We ran rev-vdW-DF2//r2SCAN+rVV10 on In(NMe2)3 adsorbed on bare bixbyite In2O3(111) (not dissociated, surface concentration 0.56E14 cm-2) (remark: not checked against measurements; counts from the monomer, though the vapour can be largely dimers) and found that its E_ads (negative for stable adsorption) is -3.27 eV.

We ran HSE06-D3//r2SCAN+rVV10 on SiMe4 adsorbed on Si(100)-(2×1), with one H on each dimer atom (not dissociated, surface concentration 0.85E14 cm-2) (remark: not checked against measurements) and found that its E_ads (negative for stable adsorption) is -0.39 eV.

When Zr(NEtMe)4 adsorbed on bare W(110) (coverage 0.67 per nm², intact) is calculated with r2SCAN+rVV10 (remark: this method missed its lab check), the E_ads (negative for stable adsorption) is -4.00 eV.

When V(NMe2)4 adsorbed on hydroxylated α-Al2O3(0001), with 15.3 bridging OH per nm² (not dissociated, surface concentration 0.73E14 cm-2) is calculated with r2SCAN+rVV10 (remark: not checked against measurements), the E_ads (negative for stable adsorption) is -0.81 eV.

When the AlHI₂/Mo(110) adsorption system is calculated with optB88-vdW//rev-vdW-DF2 (remark: the same calculation in rev-vdW-DF2 missed its lab check; a bond is so stretched that an adsorbate may be little more than its pieces; some starts fell apart, so it may be short-lived), the adsorption energy (negative values indicate binding) is -4.04 eV and the E_form (ref. Al(s), HI(g), H₂(g)) is -5.67 eV.

When acetic acid adsorbed on α-cristobalite SiO2(101) with 4.9 Si-CH3 per nm² (not dissociated, surface concentration 0.61E14 cm-2) is calculated with CCSD(T)-corrected RPA+rSE//r2SCAN+rVV10 (remark: not checked against measurements), the E_ads (negative for stable adsorption) is -0.45 eV.

When HCl on Al/Ir-terminated IrAl(110) is calculated with rev-vdW-DF2 (remark: this method missed its lab check), the adsorption energy (negative values indicate binding) is -0.27 eV.

We ran r2SCAN+rVV10 on B₂H₆ adsorbate on a fluorinated wurtzite-type ZnO(101̄0) slab, 11.9 F atoms/nm² (not dissociated, surface concentration 0.75E14 cm-2) (remark: not checked against measurements; the surface is metastable, as it has a lower form; at best metastable, as a reacted form is lower in r2SCAN+rVV10) and found that its E_ads (negative for stable adsorption) is -0.40 eV.

We ran rev-vdW-DF2 on tBuNH2 adsorbed on Ru(0001), with a full layer of H in fcc hollows (not dissociated, surface concentration 0.99E14 cm-2) (remark: not checked against measurements) and found that its E_ads (negative for stable adsorption) is -0.50 eV.

We ran HSE06-D3//r2SCAN+rVV10 on MgCp2 adsorbed on AlN(0001), with NH2 on three in four of the top Al atoms and NH3 on the rest (coverage 1.00 per nm², intact) (remark: not checked against measurements; the slab has an unscreened polarization field) and found that its E_ads (negative for stable adsorption) is -0.55 eV.

We ran RPBE-D3//r2SCAN+rVV10 on HCl on As-dimer-terminated GaAs(100)-(2×2) with an H coverage of one per dimer (not dissociated, surface concentration 0.78E14 cm-2) (remark: not checked against measurements) and found that its E_ads (negative for stable adsorption) is -0.30 eV.

When vinyltrimethylsilane adsorbed on bare Cu(111) (not dissociated, surface concentration 1.14E14 cm-2) is calculated with vdW-DF2 (remark: the same calculation in r2SCAN+rVV10 missed its lab check), the E_ads (negative for stable adsorption) is -0.43 eV.

We ran ωB97M-V//r2SCAN+rVV10 on XeF₂ adsorbed on the hydroxylated (110) surface of rutile SnO₂ carrying 4.7 terminal and 4.7 bridging OH per nm² (not dissociated, surface concentration 0.78E14 cm-2) (remark: not checked against measurements; depends on the slab's thickness) and found that its E_ads (negative for stable adsorption) is -0.46 eV.

When SiCl2 adsorbed on hydroxylated anatase TiO2(001), with 4.7 terminal OH per nm² (coverage 0.78 per nm², intact) is calculated with HSE06-D3//r2SCAN+rVV10 (remark: not checked against measurements; the program warned about an electronic state; the gap nearly closes, so it's sensitive to the cell and method; the real surface's reconstruction is left out; a bond of the surface opens), the E_ads (negative for stable adsorption) is -2.82 eV.

When CH3NCH2 adsorbed on Ni/Si-terminated NiSi(010) (axes b < a < c) is calculated with RPBE//rev-vdW-DF2 (remark: the same calculation in rev-vdW-DF2 missed its lab check), the adsorption energy (negative values indicate binding) is -1.50 eV and the formation energy referenced to gas-phase CH₄, NH₃ and H₂ is 1.82 eV.

We ran RPBE-D3//r2SCAN+rVV10 on HfCl₄ on clean β-Ga₂O₃(010) (not dissociated, surface concentration 0.73E14 cm-2) (remark: not checked against measurements; the surface is metastable, as it has a lower form; at best metastable, as a reacted form is lower in r2SCAN+rVV10; a bond of the surface opens) and found that its E_ads (negative for stable adsorption) is -2.99 eV.